DFT results

bare Co(0001) versus amorphous SiO2 with 4.1 OH per nm², initial uptake of bis(cyclopentadienyl)dihydridomolybdenum with no inhibitor, precursor at 10 Pa; transition-state theory on optB88-vdW//r2SCAN+rVV10 (no better than guessing on published processes) (remark: r2SCAN+rVV10 missed its lab check on sticking probabilities; first steps on ideal surfaces, not a film's selectivity; one patch of a glass that a learned potential made; the slab has a lower form; this approach missed its lab check on selectivity; uptake on Co(0001) may be too high; uptake on SiO2 may be too high); log10 of the Co(0001)/SiO2 uptake rate ratio at 350 °C 3.4